First-principles data

## clean Ni(111) single-crystal surface, ordered monolayer of the carboxylic acid C12H24O2 (R-COOH → RCOO* + ½ H2, R = undecyl), 3.85 molecules/nm², 1 per cell
BEEF-vdW on rev-vdW-DF2 geometries results
remark: this kind of calculation missed its lab check; such changes were mostly too negative
work-function modification Δϕ due to the coating: -1.08 eV

## bare Ir(111), ordered monolayer of the amine C10H6F17N (R-NH2 → RNH2*, R = 1H,1H,2H,2H-perfluorodecyl), 3.14 molecules per nm², 2 per cell
BEEF-vdW on rev-vdW-DF2 geometries results
remark: this kind of calculation missed its lab check; such changes were mostly too negative
work-function modification Δϕ due to the coating: -1.60 eV